{"formula": "a-SiO2 surface at a coverage of 4.1 OH/nm²", "case": "band of the Si-O stretch of OH bonded to Si (3 modes per cell) at the reacting site before the step O-H* + Si(nPr)(OMe)3 → O-Si(nPr)(OMe)2* + MeOH, 1.5 nm² cell", "xc": "PBEsol", "remark": "one small patch, and a learned potential made the glass", "bond length averaged over the stretching bonds [Å]": 1.638}